Hf3Zr3SiC2N3 [Cm, #8], +0.8% biaxial strain in the (001) plane by MS2 → electronic DOS in a window of about ±0.4 eV centered on the Fermi energy 0.268 states/eV per atom